Relaxed structures from a DFT study of Cd on Mg's site in MgZn3Se4 (P-43m)

They can include metastable forms and reference structures, such as a clean host or a free molecule. Learned potentials proposed many of the starting structures, and made any amorphous part.

A periodic cell (CdMg5Se24Zn18), relaxed in r2SCAN with forces of up to 0.15 eV/Å left:
48
Lattice="-5.7376 -5.7376 5.7376 -5.7376 5.7376 5.7376 -5.7376 0 -11.4751" pbc="T T T"
Se -7.203 1.466 -7.212
Zn -8.585 -2.855 -5.746
Mg -5.732 0.005 -5.745
Zn -8.593 2.862 -5.735
Se -7.194 -1.459 -4.269
Se -10.003 1.473 -4.269
Se -9.95 -4.212 -4.221
Zn -11.476 -2.858 -2.857
Zn -8.605 -0.004 -2.872
Zn -2.88 -0.006 -2.886
Zn -11.468 2.861 -2.859
Zn -5.737 2.866 -2.873
Se -7.199 -4.262 -1.464
Se -10.005 -1.457 -1.462
Se -4.27 -1.467 -1.474
Se -12.942 1.464 -1.468
Se -7.207 1.472 -1.475
Se -10.001 4.27 -1.468
Zn -8.605 -2.869 -0.004
Mg -11.475 0.006 0.007
Mg -5.738 0.006 -0.011
Zn -8.605 2.864 -0.003
Se -10.01 -4.262 1.459
Se -12.942 -1.465 1.471
Se -7.207 -1.458 1.457
Se -10.003 1.471 1.47
Se -4.266 1.463 1.461
Se -7.21 4.268 1.463
Zn -5.729 -2.855 2.849
Zn -5.742 2.859 2.85
Zn -14.331 -0.004 2.881
Zn -8.606 -0.005 2.866
Zn -2.879 -0.002 2.877
Zn -11.473 2.865 2.867
Se -7.257 -4.212 4.21
Se -10.016 -1.46 4.265
Se -4.274 -1.469 4.274
Se -7.206 1.472 4.262
Cd -5.735 -5.727 5.732
Zn -8.621 -2.859 5.739
Mg -11.479 0.004 5.74
Mg -5.737 0.009 5.735
Zn -8.617 2.859 5.726
Se -7.197 -1.472 7.196
Se -10.007 1.465 7.205
Se -7.254 4.221 7.25
Zn -8.592 -0.001 8.59
Se -9.957 -1.517 9.953

A periodic cell (CdMg5Se24Zn18, charge +2), relaxed in r2SCAN with forces of up to 0.14 eV/Å left:
48
Lattice="-5.7376 -5.7376 5.7376 -5.7376 5.7376 5.7376 -5.7376 0 -11.4751" pbc="T T T"
Se -7.293 1.464 -7.192
Se -10.066 -1.536 -7.129
Zn -8.424 -2.893 -5.925
Mg -5.748 -0.02 -5.773
Mg -11.468 -0.001 -5.688
Zn -8.435 2.896 -5.552
Se -7.222 -1.511 -4.319
Se -4.283 1.414 -4.302
Se -9.959 1.497 -4.316
Zn -8.573 0.01 -2.939
Zn -2.95 -0.041 -2.889
Zn -14.233 0.25 -2.857
Zn -11.307 2.955 -2.935
Zn -5.63 2.744 -2.778
Zn -11.835 -2.536 -2.538
Se -7.221 -4.256 -1.522
Se -9.947 -1.516 -1.543
Se -4.299 -1.484 -1.471
Se -7.218 1.436 -1.471
Se -12.669 1.527 -1.546
Se -9.939 4.345 -1.521
Se -15.384 -0.858 -0.872
Zn -8.63 2.869 -0.06
Zn -8.619 -2.932 0.005
Mg -11.322 0.002 -0.008
Mg -5.762 -0.029 -0.008
Cd -0.608 0.028 0.014
Se -15.358 0.879 0.879
Se -7.257 -1.467 1.444
Se -7.249 4.288 1.448
Se -12.652 -1.546 1.512
Se -9.956 1.502 1.481
Se -4.309 1.471 1.512
Se -1.649 -1.594 1.634
Zn -6.153 2.537 2.586
Zn -5.771 -2.809 2.838
Zn -14.103 -0.162 2.838
Zn -11.476 2.863 2.835
Zn -8.65 -0.043 2.873
Zn -3.016 -0.034 2.959
Se -7.416 -4.098 4.147
Se -10.053 -1.443 4.297
Se -7.273 1.425 4.347
Mg -11.518 0.025 5.722
Zn -8.725 -2.797 5.776
Zn -8.725 2.845 5.751
Se -7.31 -1.409 7.24
Se -10.082 1.463 7.249

A periodic cell (CdMg5Se24Zn18, charge -2), relaxed in r2SCAN with forces of up to 0.11 eV/Å left:
48
Lattice="-5.7376 -5.7376 5.7376 -5.7376 5.7376 5.7376 -5.7376 0 -11.4751" pbc="T T T"
Se -7.203 -1.523 -9.702
Zn -8.539 0.062 -8.51
Se -9.971 -1.392 -7.175
Se -7.128 1.507 -7.124
Zn -8.731 -2.934 -5.684
Mg -5.695 0.009 -5.657
Zn -8.578 2.871 -5.695
Se -10.157 -4.385 -4.381
Se -7.282 -1.479 -4.316
Se -12.922 -1.414 -4.201
Se -4.18 1.395 -4.162
Se -10.031 1.482 -4.242
Zn -11.414 -2.931 -2.922
Zn -5.902 -2.934 -2.912
Zn -8.62 -0.014 -2.878
Zn -5.695 2.835 -2.878
Zn -11.461 2.824 -2.72
Zn -2.636 -0.221 -2.577
Se -7.303 -4.323 -1.474
Se -15.608 -1.524 -1.52
Se -10.006 -1.489 -1.47
Se -4.501 -1.547 -1.542
Se -7.223 1.468 -1.502
Se -12.966 1.437 -1.374
Se -9.992 4.279 -1.412
Zn -8.644 -2.914 0.032
Mg -11.483 -0.05 0.023
Mg -5.725 0.039 -0.039
Zn -8.597 2.858 -0.009
Se -7.225 -1.415 1.375
Se -4.177 1.45 1.421
Se -7.144 4.216 1.376
Se -12.944 -1.473 1.528
Se -10.03 1.462 1.462
Zn -5.646 -2.706 2.788
Zn -14.468 0.044 2.8
Zn -5.66 2.85 2.823
Zn -8.604 -0.039 2.857
Se -7.149 -3.898 4.206
Se -7.179 1.419 4.203
Se -10.057 -1.415 4.272
Cd -6.58 5.005 5
Zn -8.449 3.11 5.568
Zn -8.561 -2.74 5.736
Mg -5.764 0 5.739
Mg -11.471 0.079 5.757
Se -9.936 1.572 7.135
Zn -8.621 0.077 8.598

A periodic cell (CdMg5Se24Zn18, charge -1, atomic moments summing to 0.6 μB), relaxed in r2SCAN with forces of up to 0.13 eV/Å left:
48
Lattice="-5.7376 -5.7376 5.7376 -5.7376 5.7376 5.7376 -5.7376 0 -11.4751" pbc="T T T"
Se -7.194 1.476 -7.213
Mg -5.732 0.011 -5.758
Zn -8.598 -2.863 -5.743
Zn -8.587 2.86 -5.721
Se -7.191 -1.453 -4.277
Se -9.999 1.443 -4.267
Se -9.939 -4.215 -4.205
Zn -11.47 -2.855 -2.861
Zn -5.742 -2.869 -2.879
Zn -8.603 -0.006 -2.873
Zn -2.89 -0.005 -2.897
Zn -11.461 2.854 -2.869
Se -4.287 -1.465 -1.493
Se -9.999 -1.446 -1.45
Se -12.942 1.471 -1.46
Se -7.203 1.471 -1.479
Se -9.996 4.269 -1.461
Se -7.191 -4.248 -1.448
Zn -8.604 -2.857 0.001
Mg -11.484 0.01 0.011
Mg -5.73 0.011 -0.017
Zn -8.605 2.864 -0.009
Se -10.018 -4.254 1.449
Se -7.224 4.272 1.448
Se -12.924 -1.461 1.494
Se -7.205 -1.449 1.453
Se -10.005 1.473 1.468
Se -4.27 1.468 1.45
Zn -5.749 2.858 2.848
Zn -11.463 -2.864 2.872
Zn -5.739 -2.863 2.86
Zn -14.318 -0.001 2.892
Zn -8.607 -0.007 2.866
Zn -2.868 -0.001 2.863
Se -7.274 -4.216 4.203
Se -4.217 4.202 4.217
Se -4.274 -1.476 4.271
Se -10.021 -1.448 4.275
Se -7.209 1.444 4.255
Cd -5.732 -5.731 5.732
Zn -8.615 -2.861 5.74
Mg -5.738 -0.008 5.734
Zn -8.614 2.856 5.712
Mg -11.48 0.012 5.756
Se -7.202 -1.467 7.202
Se -10.013 1.477 7.209
Se -7.251 4.2 7.244
Zn -8.605 0.001 8.605

A periodic cell (CdMg11Se48Zn36), relaxed in r2SCAN:
96
Lattice="5.7376 11.4751 5.7376 5.7376 5.7376 -11.4751 -5.7376 11.4751 -5.7376" pbc="T T T"
Zn -0.003 14.335 -14.333
Se 1.468 15.748 -12.948
Zn 2.859 8.619 -11.48
Mg 0.003 11.476 -11.474
Zn 2.863 14.346 -11.481
Mg 0.001 17.214 -11.474
Zn 2.868 20.088 -11.473
Se 4.272 10.005 -10.01
Se 1.47 12.945 -10.009
Se -1.471 15.743 -10.007
Se 4.269 15.742 -10.011
Se 1.471 18.684 -10.008
Se 4.267 21.49 -10.008
Zn 2.858 5.742 -8.599
Zn 5.742 8.625 -8.593
Zn -2.859 11.479 -8.62
Zn 2.869 11.47 -8.614
Zn -0.002 14.339 -8.608
Zn 5.735 14.345 -8.607
Zn 2.87 17.208 -8.614
Zn 5.73 20.086 -8.612
Zn 2.864 22.948 -8.609
Se 4.274 7.207 -7.21
Se 1.47 10.005 -7.21
Se 7.211 10.022 -7.197
Se -1.47 12.946 -7.203
Se 4.269 12.94 -7.21
Se 1.472 15.74 -7.213
Se 7.208 15.745 -7.208
Se 4.273 18.677 -7.212
Se 1.47 21.478 -7.208
Se 7.2 21.489 -7.214
Se 4.264 24.412 -7.199
Mg 0.003 5.738 -5.737
Zn -2.857 8.597 -5.741
Zn 2.87 8.601 -5.742
Cd -5.73 11.485 -5.732
Mg 0.003 11.476 -5.739
Mg 5.731 11.478 -5.729
Zn 2.87 14.339 -5.742
Zn 8.598 14.339 -5.738
Zn -2.855 14.362 -5.735
Mg 0.01 17.215 -5.746
Mg 5.74 17.21 -5.738
Zn 2.876 20.077 -5.746
Se 1.469 7.208 -4.271
Se -1.47 10.01 -4.272
Se 4.265 10.003 -4.267
Se 1.469 12.947 -4.269
Se 7.199 12.944 -4.264
Se 4.269 15.741 -4.27
Se -1.457 15.759 -4.266
Se 1.475 18.682 -4.278
Se 7.211 18.682 -4.275
Se 4.277 21.478 -4.275
Se -4.219 12.992 -4.22
Se 9.968 15.709 -4.229
Zn -0.003 2.881 -2.879
Zn 2.863 5.733 -2.87
Zn -0.003 8.607 -2.876
Zn 5.736 8.602 -2.87
Zn -2.85 11.475 -2.852
Zn 2.862 11.471 -2.869
Zn 0.003 14.349 -2.87
Zn 5.731 14.34 -2.863
Zn -2.863 17.216 -2.866
Zn 2.867 17.211 -2.875
Zn 0.001 20.076 -2.877
Zn 5.742 20.075 -2.875
Se 1.467 4.267 -1.467
Se -1.47 7.207 -1.471
Se 4.267 7.203 -1.47
Se 1.465 10.004 -1.471
Se 4.264 12.939 -1.466
Se -1.457 12.954 -1.458
Se 7.203 15.741 -1.464
Se 1.469 15.752 -1.472
Se -1.464 18.689 -1.465
Se 4.277 18.675 -1.475
Se 1.511 21.447 -1.509
Mg 0.003 5.742 0
Zn 2.87 8.607 -0.004
Mg 0.004 11.475 0.003
Mg 5.739 11.473 0.001
Zn 2.864 14.348 -0.008
Zn 8.602 14.338 0.002
Mg 0.003 17.219 0.001
Se 1.472 7.21 1.47
Se 4.269 10.007 1.469
Se 7.202 12.945 1.472
Se 1.465 12.952 1.464
Se 4.263 15.751 1.46
Se 1.469 18.69 1.468
Zn 2.86 11.473 2.858
Zn 2.866 17.212 2.864
Se 4.229 12.984 4.228

A periodic cell (CdMg5Se24Zn18), relaxed in HSE06:
48
Lattice="-5.7376 -5.7376 5.7376 -5.7376 5.7376 5.7376 -5.7376 0 -11.4751" pbc="T T T"
Se -7.196 1.462 -7.212
Zn -8.592 -2.856 -5.742
Mg -5.732 0.002 -5.744
Zn -8.593 2.858 -5.737
Se -7.194 -1.456 -4.271
Se -10.006 1.467 -4.274
Se -9.966 -4.23 -4.232
Zn -11.474 -2.855 -2.861
Zn -5.735 -2.867 -2.871
Zn -8.604 0.001 -2.872
Zn -2.879 -0.004 -2.885
Zn -11.469 2.857 -2.861
Se -7.198 -4.264 -1.461
Se -10.007 -1.452 -1.461
Se -4.27 -1.465 -1.47
Se -12.941 1.462 -1.461
Se -7.202 1.471 -1.473
Se -10.006 4.27 -1.468
Zn -8.605 -2.862 -0.004
Mg -11.475 0.004 0.008
Mg -5.737 0.004 -0.012
Zn -8.605 2.866 -0.004
Se -10.012 -4.263 1.456
Se -12.941 -1.466 1.465
Se -7.204 -1.453 1.456
Se -10.008 1.471 1.466
Se -4.268 1.461 1.454
Se -7.205 4.269 1.462
Zn -11.474 -2.867 2.865
Zn -5.734 -2.854 2.853
Zn -14.331 -0.004 2.879
Zn -8.606 0.001 2.866
Zn -2.877 0.001 2.873
Zn -5.74 2.856 2.853
Se -7.243 -4.23 4.225
Se -4.231 4.23 4.228
Se -10.017 -1.455 4.266
Se -4.275 -1.466 4.275
Se -7.203 1.467 4.268
Cd -5.735 -5.734 5.733
Zn -8.616 -2.856 5.734
Mg -11.479 0.002 5.74
Mg -5.736 0.006 5.735
Zn -8.616 2.859 5.729
Se -7.196 -1.467 7.194
Se -10.012 1.463 7.205
Se -7.24 4.231 7.239
Zn -8.593 0.001 8.594

A periodic cell (CdMg5Se24Zn18, charge +2), relaxed in HSE06:
48
Lattice="-5.7376 -5.7376 5.7376 -5.7376 5.7376 5.7376 -5.7376 0 -11.4751" pbc="T T T"
Se -7.288 1.452 -7.189
Se -10.068 -1.531 -7.126
Zn -8.428 -2.891 -5.922
Mg -5.747 -0.021 -5.77
Mg -11.467 -0.005 -5.682
Zn -8.432 2.893 -5.557
Se -7.219 -1.509 -4.323
Se -4.281 1.416 -4.312
Se -9.957 1.491 -4.321
Zn -8.572 0.005 -2.939
Zn -2.956 -0.038 -2.888
Zn -11.305 2.953 -2.934
Zn -14.243 0.247 -2.849
Zn -5.633 2.744 -2.785
Zn -11.834 -2.547 -2.55
Se -7.215 -4.253 -1.524
Se -9.949 -1.516 -1.543
Se -4.304 -1.482 -1.463
Se -7.219 1.434 -1.469
Se -12.671 1.521 -1.54
Se -9.941 4.35 -1.514
Se -15.393 -0.849 -0.851
Zn -8.623 2.879 -0.057
Zn -8.611 -2.925 0.001
Mg -11.319 0.001 -0.011
Mg -5.766 -0.027 -0.009
Cd -0.604 0.032 0.024
Se -15.363 0.861 0.861
Se -7.249 -1.465 1.448
Se -7.244 4.305 1.444
Se -12.655 -1.534 1.505
Se -9.956 1.5 1.472
Se -4.317 1.467 1.508
Se -1.643 -1.588 1.624
Zn -6.154 2.545 2.592
Zn -5.772 -2.819 2.846
Zn -14.109 -0.154 2.841
Zn -11.471 2.865 2.829
Zn -8.646 -0.036 2.873
Zn -3.017 -0.031 2.955
Se -7.41 -4.114 4.16
Se -10.055 -1.439 4.294
Se -7.267 1.417 4.358
Mg -11.518 0.03 5.716
Zn -8.728 -2.803 5.774
Zn -8.727 2.837 5.754
Se -7.316 -1.402 7.234
Se -10.086 1.454 7.248

A periodic cell (CdMg5Se24Zn18, charge -2), relaxed in HSE06:
48
Lattice="-5.7376 -5.7376 5.7376 -5.7376 5.7376 5.7376 -5.7376 0 -11.4751" pbc="T T T"
Se -7.21 -1.564 -9.689
Zn -8.585 0.025 -8.523
Se -7.175 1.482 -7.15
Zn -8.745 -2.926 -5.741
Zn -8.597 2.876 -5.71
Mg -5.722 0.041 -5.633
Se -10.164 -4.377 -4.362
Se -7.311 -1.488 -4.337
Se -12.964 -1.429 -4.246
Se -10.041 1.481 -4.248
Zn -11.492 -2.908 -2.925
Zn -5.913 -2.935 -2.918
Zn -8.625 -0.01 -2.878
Zn -11.46 2.79 -2.688
Zn -2.257 -0.58 -2.217
Se -15.648 -1.554 -1.554
Se -4.526 -1.527 -1.57
Se -7.333 -4.312 -1.468
Se -10.056 -1.471 -1.506
Se -7.246 1.491 -1.496
Se -13.003 1.393 -1.387
Se -10.027 4.268 -1.37
Mg -5.755 0.016 -0.072
Zn -8.724 -2.898 0.027
Mg -11.51 -0.065 0.021
Zn -8.609 2.853 0.041
Se -7.256 -1.414 1.367
Se -4.165 1.399 1.365
Se -7.11 4.206 1.409
Se -9.978 -4.293 1.544
Se -12.996 -1.456 1.518
Se -10.063 1.444 1.46
Zn -5.671 -2.785 2.714
Zn -11.453 -2.889 2.827
Zn -14.485 0.006 2.848
Zn -5.637 2.77 2.775
Zn -8.637 -0.037 2.858
Se -7.215 -3.977 4.134
Se -7.153 1.404 4.181
Se -10.103 -1.398 4.28
Se -4.307 -1.427 4.278
Zn -8.094 3.424 5.293
Cd -6.106 5.44 5.458
Zn -8.596 -2.766 5.681
Mg -5.772 0.005 5.75
Mg -11.485 0.119 5.787
Se -9.921 1.586 7.095
Zn -8.694 0.081 8.543

A periodic cell (CdMg5Se24Zn18, charge -1, net moment 1 μB), relaxed in HSE06:
48
Lattice="-5.7376 -5.7376 5.7376 -5.7376 5.7376 5.7376 -5.7376 0 -11.4751" pbc="T T T"
Se -7.19 1.472 -7.213
Mg -5.732 0.008 -5.763
Zn -8.606 -2.862 -5.741
Zn -8.593 2.857 -5.728
Se -7.185 -1.451 -4.283
Se -9.998 1.438 -4.271
Se -9.955 -4.228 -4.215
Zn -11.47 -2.852 -2.865
Zn -5.742 -2.863 -2.879
Zn -14.343 0.005 -2.867
Zn -8.601 -0.011 -2.874
Zn -2.887 0.002 -2.894
Zn -11.464 2.846 -2.873
Se -4.281 -1.466 -1.488
Se -12.939 1.469 -1.451
Se -7.202 1.469 -1.477
Se -10.001 4.267 -1.464
Se -7.186 -4.253 -1.445
Se -10.005 -1.442 -1.446
Zn -8.604 -2.852 0
Mg -11.486 0.009 0.014
Mg -5.728 0.008 -0.02
Zn -8.607 2.866 -0.009
Se -10.024 -4.256 1.444
Se -7.201 -1.445 1.446
Se -4.272 1.467 1.442
Se -12.929 -1.463 1.487
Se -10.009 1.471 1.466
Se -7.219 4.269 1.452
Zn -11.465 -2.86 2.873
Zn -5.74 -2.857 2.864
Zn -14.323 0.004 2.89
Zn -8.609 -0.009 2.865
Zn -2.866 0.002 2.86
Zn -5.746 2.851 2.856
Se -7.258 -4.229 4.214
Se -4.231 4.215 4.229
Se -4.276 -1.467 4.273
Se -10.024 -1.446 4.279
Se -7.208 1.439 4.26
Cd -5.732 -5.73 5.732
Zn -8.607 -2.859 5.737
Mg -5.737 -0.007 5.734
Zn -8.609 2.853 5.719
Mg -11.479 0.009 5.76
Se -7.198 -1.46 7.198
Se -10.018 1.474 7.208
Se -7.236 4.214 7.233

A periodic cell (CdMg5Se24Zn18, charge +2), relaxed in DD-RSH-CAM with forces of up to 0.26 eV/Å left:
48
Lattice="-5.7376 -5.7376 5.7376 -5.7376 5.7376 5.7376 -5.7376 0 -11.4751" pbc="T T T"
Se -7.276 1.44 -7.189
Se -10.082 -1.525 -7.112
Zn -8.432 -2.893 -5.922
Mg -5.75 -0.023 -5.771
Mg -11.468 -0.006 -5.68
Zn -8.436 2.89 -5.563
Se -7.212 -1.503 -4.331
Se -4.293 1.407 -4.327
Se -9.966 1.482 -4.332
Zn -8.571 0.007 -2.941
Zn -2.958 -0.035 -2.893
Zn -14.245 0.249 -2.85
Zn -11.306 2.953 -2.935
Zn -5.631 2.743 -2.784
Zn -11.816 -2.563 -2.567
Se -7.209 -4.255 -1.516
Se -9.947 -1.509 -1.535
Se -4.307 -1.472 -1.452
Se -7.216 1.429 -1.458
Se -12.66 1.508 -1.527
Se -9.951 4.363 -1.508
Se -15.407 -0.838 -0.839
Zn -8.625 2.885 -0.055
Zn -8.609 -2.924 0.004
Mg -11.312 -0.001 -0.007
Mg -5.765 -0.026 -0.012
Cd -0.614 0.031 0.02
Se -15.377 0.846 0.846
Se -7.24 -1.451 1.44
Se -7.23 4.317 1.44
Se -12.649 -1.527 1.493
Se -9.961 1.495 1.467
Se -4.316 1.454 1.497
Se -1.643 -1.583 1.618
Zn -6.139 2.553 2.603
Zn -5.772 -2.819 2.845
Zn -14.11 -0.149 2.839
Zn -11.47 2.869 2.832
Zn -8.645 -0.032 2.878
Zn -3.019 -0.032 2.961
Se -7.406 -4.122 4.164
Se -10.066 -1.426 4.307
Se -7.253 1.41 4.371
Mg -11.523 0.034 5.716
Zn -8.726 -2.802 5.774
Zn -8.73 2.828 5.755
Se -7.307 -1.397 7.225
Se -10.1 1.439 7.241

A periodic cell (CdMg5Se24Zn18), relaxed in DD-RSH-CAM with forces of up to 0.13 eV/Å left:
48
Lattice="-5.7376 -5.7376 5.7376 -5.7376 5.7376 5.7376 -5.7376 0 -11.4751" pbc="T T T"
Se -7.186 1.453 -7.207
Zn -8.593 -2.856 -5.741
Mg -5.731 0.001 -5.746
Zn -8.593 2.857 -5.74
Se -7.185 -1.447 -4.281
Se -10.013 1.461 -4.281
Se -9.974 -4.24 -4.239
Zn -11.474 -2.854 -2.861
Zn -5.735 -2.866 -2.87
Zn -8.605 0.001 -2.872
Zn -2.88 -0.002 -2.886
Zn -11.471 2.856 -2.861
Se -7.189 -4.27 -1.452
Se -4.273 -1.459 -1.462
Se -10.016 -1.444 -1.452
Se -7.196 1.465 -1.467
Se -10.014 4.276 -1.464
Se -12.934 1.452 -1.45
Zn -8.605 -2.861 -0.003
Mg -11.475 0.003 0.011
Mg -5.737 0.003 -0.016
Zn -8.606 2.867 -0.004
Se -10.022 -4.27 1.446
Se -7.194 -1.444 1.446
Se -4.275 1.451 1.443
Se -12.937 -1.46 1.457
Se -10.014 1.465 1.46
Se -7.198 4.274 1.459
Zn -11.474 -2.866 2.865
Zn -5.734 -2.854 2.854
Zn -14.33 -0.002 2.88
Zn -8.606 0 2.866
Zn -2.879 0.002 2.874
Zn -5.737 2.855 2.853
Se -7.235 -4.24 4.233
Se -4.285 -1.459 4.285
Se -10.026 -1.446 4.276
Se -7.196 1.461 4.274
Cd -5.735 -5.732 5.733
Zn -8.616 -2.857 5.733
Mg -11.481 0.001 5.742
Mg -5.736 0.008 5.735
Zn -8.615 2.857 5.732
Se -7.187 -1.46 7.183
Se -10.022 1.453 7.199
Se -7.231 4.242 7.231
Zn -8.591 0.002 8.593
Se -9.976 -1.497 9.974

A periodic cell (CdMg5Se24Zn18, charge -2), relaxed in DD-RSH-CAM:
48
Lattice="-5.7376 -5.7376 5.7376 -5.7376 5.7376 5.7376 -5.7376 0 -11.4751" pbc="T T T"
Se -7.213 -1.567 -9.68
Zn -8.583 0.034 -8.52
Se -7.153 1.472 -7.134
Zn -8.75 -2.934 -5.746
Zn -8.593 2.87 -5.711
Mg -5.714 0.027 -5.631
Se -10.178 -4.398 -4.38
Se -7.308 -1.489 -4.347
Se -10.043 1.469 -4.253
Se -12.95 -1.421 -4.248
Se -4.223 1.397 -4.18
Zn -11.484 -2.917 -2.926
Zn -5.912 -2.94 -2.924
Zn -8.624 -0.02 -2.874
Zn -5.7 2.829 -2.903
Zn -11.459 2.779 -2.686
Zn -2.317 -0.503 -2.256
Se -4.54 -1.518 -1.56
Se -7.329 -4.322 -1.471
Se -15.638 -1.541 -1.55
Se -10.053 -1.483 -1.491
Se -7.246 1.487 -1.491
Se -12.989 1.378 -1.371
Se -10.031 4.269 -1.37
Mg -5.757 0.028 -0.072
Zn -8.714 -2.917 0.039
Mg -11.503 -0.076 0.025
Zn -8.606 2.861 0.045
Se -7.248 -1.4 1.352
Se -4.182 1.399 1.369
Se -7.11 4.226 1.407
Se -12.976 -1.468 1.517
Se -10.065 1.435 1.453
Zn -5.654 -2.764 2.694
Zn -14.483 -0.005 2.835
Zn -5.652 2.793 2.796
Zn -8.635 -0.041 2.864
Se -7.2 -3.94 4.139
Se -7.159 1.402 4.193
Se -10.114 -1.393 4.289
Se -4.311 -1.413 4.287
Zn -8.125 3.425 5.299
Cd -6.134 5.43 5.438
Zn -8.605 -2.759 5.696
Mg -5.776 0.008 5.747
Mg -11.486 0.121 5.781
Se -9.916 1.586 7.067
Zn -8.684 0.09 8.536

A periodic cell (CdMg5Se24Zn18, charge -1, net moment 1 μB), relaxed in DD-RSH-CAM:
48
Lattice="-5.7376 -5.7376 5.7376 -5.7376 5.7376 5.7376 -5.7376 0 -11.4751" pbc="T T T"
Se -7.176 1.464 -7.199
Mg -5.727 0.006 -5.763
Zn -8.607 -2.86 -5.742
Zn -8.596 2.856 -5.73
Se -7.173 -1.442 -4.299
Se -10.004 1.43 -4.278
Se -9.96 -4.235 -4.221
Zn -11.471 -2.851 -2.867
Zn -5.745 -2.863 -2.88
Zn -14.339 0.016 -2.87
Zn -8.603 -0.018 -2.875
Zn -2.887 0 -2.894
Zn -11.467 2.845 -2.876
Se -4.286 -1.465 -1.479
Se -7.199 1.463 -1.475
Se -10.011 4.27 -1.461
Se -7.178 -4.264 -1.437
Se -10.02 -1.435 -1.433
Se -12.926 1.461 -1.435
Zn -8.604 -2.854 -0.001
Mg -11.483 0.009 0.022
Mg -5.73 0.007 -0.029
Zn -8.607 2.867 -0.009
Se -10.031 -4.266 1.435
Se -7.188 -1.437 1.432
Se -4.286 1.458 1.428
Se -7.209 4.271 1.448
Se -12.923 -1.461 1.478
Se -10.011 1.465 1.465
Zn -11.461 -2.861 2.874
Zn -5.739 -2.854 2.866
Zn -14.323 0.003 2.889
Zn -8.607 -0.016 2.867
Zn -2.869 0.013 2.863
Zn -5.743 2.85 2.859
Se -7.252 -4.236 4.218
Se -4.234 4.227 4.231
Se -4.283 -1.453 4.282
Se -10.036 -1.438 4.295
Se -7.201 1.432 4.266
Cd -5.732 -5.729 5.733
Zn -8.604 -2.859 5.738
Mg -5.737 -0.006 5.734
Zn -8.606 2.852 5.721
Mg -11.484 0.007 5.761
Se -7.19 -1.448 7.189
Se -10.033 1.467 7.196
Se -7.234 4.226 7.232
